We ran r2SCAN on the 193Ir Mössbauer resonance in tetragonal Mg3TaIr4 (space group P4/mmm, no. 123) and found that its ΔEQ(Ir) is -0.48 mm/s, its Vzz(Ir) is -3.03 ×10²¹ V/m² and its η of the EFG at Ir is 0.45. When the 193Ir Mössbauer resonance in hexagonal BaIr3Zn2 (space group P6/mmm, no. 191) is calculated with r2SCAN, the ΔEQ(Ir) is -3.74 mm/s, the Vzz(Ir) is -24.0 ×10²¹ V/m² and the η of the EFG at Ir is 0.24. When the 197Au Mössbauer resonance in monoclinic BaAuCrTe3 (space group P2_1/m, no. 11) is calculated with r2SCAN+rVV10, the ΔEQ(Au) is 0.65 mm/s, the Vzz(Au) is 6.07 ×10²¹ V/m² and the η of the EFG at Au is 0.21. We ran r2SCAN on the 193Ir Mössbauer spectrum of Sc4Ni2Ir (space group R-3m) and found that its ΔEQ(Ir) is 0.19 mm/s, its Vzz(Ir) is 1.21 ×10²¹ V/m² and its η of the EFG at Ir is 0.00. When the 197Au Mössbauer resonance in monoclinic Ba4Au2Bi5 (space group P2/m, no. 10) is calculated with r2SCAN+rVV10, the ΔEQ(Au) is 4.46 mm/s, the Vzz(Au) is 39.6 ×10²¹ V/m² and the η of the EFG at Au is 0.62. We ran r2SCAN+rVV10 on the 197Au Mössbauer resonance in tetragonal Ca2AuBi (space group P4/mmm, no. 123) and found that its ΔEQ(Au) is 1.82 mm/s, its Vzz(Au) is 17.1 ×10²¹ V/m² and its η of the EFG at Au is 0.00. When the 197Au Mössbauer spectrum of Ca2CuAuAs2 (space group P-6m2) is calculated with r2SCAN, the ΔEQ(Au) is 5.32 mm/s, the Vzz(Au) is 50.1 ×10²¹ V/m² and the η of the EFG at Au is 0.00. We ran r2SCAN on the 197Au Mössbauer spectrum of CuAgAuZn3 (space group P21/m) and found that its ΔEQ(Au) is 1.04 mm/s, its Vzz(Au) is 8.76 ×10²¹ V/m² and its η of the EFG at Au is 0.85.